compound; space group; method; formation energy [eV/atom]
La2Co2I; P-6m2; PET-OMat-S (machine-learned potential); -0.66
Pb2CuH6; I4/mmm; GGA-PBEsol; 0.34
ordered W0.5Mo0.5N; P-3m1; PET-OMat-S (machine-learned potential); -0.38
As4O4SeTe; C2/m; MACE-MPA-0 (machine-learned potential); -0.64